Calculated properties

DFT-r2SCAN predicts that H substituting for O in Ni2InO4 (space group I41/amd) (1 in 16) (remark: doubtful: it includes the strain energy of another functional's geometry) has a substitution energy of 2.6 eV.

DFT-HSE06 gives Hf_Zr in Mg3Zr2 (space group R-3m, no. 166) (site fraction 1/14) a substitution energy of 0.0 eV.